Calculated properties

compound & method & remark & result \\
\hline
Fm-3m Pd(100) on P63/mmc LaSeF(10-10) & r2SCAN+rVV10 with HSE06 band edges & this method failed a lab check: a barrier's change between two metals on one substrate & electron injection barrier 1.52 eV; hole injection barrier 0.931 eV \\
HfSe$_{3}$/In2Se3-tet bilayer & HSE06 with r2SCAN's spin-orbit shift & - & theoretical band gap of In$_{2}$Se$_{3}$-tet 1.50 eV; theoretical band gap of HfSe$_{3}$ 1.05 eV \\
CuPd(110) on Ca-ended CaTiO3(010) (orthorhombic perovskite structure) & r2SCAN+rVV10 with HSE06 band edges & - & electron injection barrier 1.52 eV \\
Sr$_{2}$TiO$_{4}$(001)/Ga$_{2}$AsP(100) [zincblende (110)], lattice match 2 & r2SCAN+rVV10 & - & work of separation 0.942 J m-2; shortest nearest-neighbour distance across the interface 1.89 Å; potential step due to the interface dipole -3.02 eV \\